SiGeCO₆ [P2] / r²SCAN (remark: doubtful: it includes the strain energy of another functional's geometry) / E_mix (ref. Si₂GeO₆ and GeC₂O₆, both C222): -27.32 meV/atom